First-principles data

We ran r²SCAN+rVV10 on AlCl3 adsorbed on bare Cu(100) (coverage 0.99 per nm², intact) (remark: this method missed its lab check; counts from the monomer, though the vapour can be largely dimers) and found that its adsorption energy E_ads (negative = exothermic) is -1.91 eV.